Calculated properties

crystal; space group; case; method; computed E_gap [eV]
Pd-Hg-In compound PdHgIn₄; R-3m, rhombohedral; -; PBEsol; 0.00
Cd2HgZnSe4; Amm2; -; r2SCAN0; 1.98
V2Cu; P-3m1; -; optPBE-vdW; 0.00
C24H16S2; P21; -; B3LYP; 2.95
KTlO; C2/m; -3.6% uniaxial strain along [010]; HSE06; 1.80
NaCl-type CuH; -; -; LDA; 0.00
ZrTe; P-6m2; +3% uniaxial strain along [1-100], other dimensions held; HSE06; 0.00
Cr-Al compound Cr₈Al; I4/mmm, tetragonal; uniaxially strained by +1% along [001], zero transverse strain; MS2; 0.00